Simulation summary

Compound  Space group  System  Functional  Remark  Result
GdIr2Si2  I4/mmm  +2% biaxial strain in the (001) plane, other dimensions held  MGGAC  -  net spin moment 0.00 μB/atom
CsAcF4  P4/mmm  +3% uniaxial strain along [001]  r2SCAN  without LO-TO splitting  ω_max(Γ) 343 cm⁻¹
P1 S3 Zn1  C2/m, monoclinic  -  TASK  -  computed Eg (direct) 3.433 eV
Ir2Al2Ge  P-3m1  -  PBEsol  -  formation energy per atom -0.58 eV per atom
O6 Pd2 Zr1  P-31m, trigonal  +0.5% uniaxial strain along [1-100]  PBEsol  -  mean atomic volume 11.2 Å3/atom
Ba2 Er1 O6 P1  Fm-3m, cubic  -  OFR2  -  mean atomic volume 12.7 Å3/atom
Al1 In3 N1 Sb3  Amm2, orthorhombic  +4.5% shear strain between [010] and [001]  HISS  -  computed energy band gap 0.00 eV
TaNiAl2  P4/mmm  -  rev-vdW-DF2  -  formation energy per atom -0.46 eV per atom
CoAl2  Fm-3m  -  PBEsol  without LO-TO splitting  ω_max(Γ) 332 cm⁻¹
Ba2TiS2Te2  I4/mmm  -  SevenNet-l3i5 (machine-learned potential)  -  lowest zone-center optical phonon frequency (negative if imaginary) 17.19 cm⁻¹
P1 V1 Zr1  I4/mmm, tetragonal  -  PBEsol  -  density of electronic states g(E) within roughly 0.2 eV on either side of the Fermi level 0.600 states/eV per atom; Voigt–Reuss–Hill shear modulus 92.08 GPa; polycrystalline Young's modulus (Hill) 237.3 GPa; C11 248.3 GPa; C12 177.7 GPa; C13 126.4 GPa
Al1 Ba1 Ge2 In1  P3m1, trigonal  -  PBEsol  -  lowest zone-center optical phonon frequency (negative if imaginary) 51.79 cm⁻¹
Cu5 Sb1  C2/m, monoclinic  -  rev-vdW-DF2  doubtful: it includes the strain energy of another functional's geometry  formation energy per atom 0.18 eV per atom
Pb4SeS2Te  C2/m  -  HSEsol  -  bulk modulus B0 56 GPa
C1 Ge3 Sn2  P3m1, trigonal  +1.2% biaxial strain in the (10-10) plane  HISS  -  density of electronic states g(E) within roughly 0.2 eV on either side of the Fermi level 0.061 states/eV per atom; strain energy per atom 3.502 meV atom⁻¹; mean biaxial stress (tension positive) 2.164 GPa
Li3NbS3Te  R3m  -  HSE06  -  computed Eg (direct) 3.344 eV
Y3Sc2GaN6  C2/m  -  HSE06  -  formation energy per atom -1.51 eV per atom
FrBaF3  R3c  -  HSE06  -  formation energy per atom -3.43 eV per atom
Cl6 Li1 Rb1 Sn1  P312, trigonal  +1.6% biaxial strain in the (0001) plane, other dimensions held  r2SCAN  -  strain energy per atom 1.799 meV atom⁻¹; mean biaxial stress (tension positive) 0.570 GPa
TiMoSi4  F222  -  PET-OMat-S (machine-learned potential)  -  formation energy per atom -0.53 eV per atom
Br5 Cs2 I1 Ti1  I4mm, tetragonal  +0.5% biaxial strain in the (110) plane  r2SCAN  -  cell parameter a 7.813 angstrom; cell length c 10.95 angstrom; crystallographic density Dx 4.174 g/cm³; ⟨dNN⟩ 2.853 angstrom; shortest Cs–X distance (X in the first shell) 3.886 angstrom; first-shell Cs bond distance (max.) 3.910 angstrom
S6 V2 W1  R-3, rhombohedral  -  LDA  -  computed energy band gap 0.00 eV
Cd1 Hg3 Se5 Zn1  R3m, rhombohedral  -  PET-OMat-S (machine-learned potential)  -  lowest zone-center optical phonon frequency (negative if imaginary) 19.28 cm⁻¹; κl,avg (300 K) 0.910 W/mK; 300 K lattice thermal conductivity (LTC) transverse to the c axis 1.012 W/mK; isotropic average of the lattice thermal conductivity tensor at 300 K in the absence of isotopic disorder 0.915 W/mK
Ge1 Sc3 Se2  Immm, orthorhombic  -  LDA  -  elastic Debye temperature θD 418.5 K
As1 Ga2 P1  P3m1, trigonal  +0.5% biaxial strain in the (0001) plane  SevenNet-0 (machine-learned potential)  -  strain energy per atom 0.420 meV atom⁻¹; mean biaxial stress (tension positive) 0.600 GPa
Hg2 Pb1 S4 Zn1  R3m, rhombohedral  -  HISS+SOC  -  computed Eg (direct) 1.581 eV
Ga1 I4 Na1 Rb2  P2/m, monoclinic  -  PBEsol  without LO-TO splitting  ω_max(Γ) 126 cm⁻¹
Mn1 Te2 Zn1  P-4m2, tetragonal  -  r2SCAN+rVV10  -  net spin moment 0.00 μB/atom
O7 Sr2 Ta2  C2/m, monoclinic  -  r2SCAN  -  mean distance d_avg of the 6 nearest atoms from the Sr site 2.488 angstrom
Al1 Ga2 N1 P2  P3m1, trigonal  -  r2SCAN  -  mean atomic volume 17.1 Å3/atom
Br2 Pt1 S1  P21/m, monoclinic  +2% biaxial strain in the (100) plane  LDA  -  lowest zone-center optical phonon frequency (negative if imaginary) 49.72 cm⁻¹
ScZrRuIr  F-43m  -  mBEEF  -  formation energy per atom -0.91 eV per atom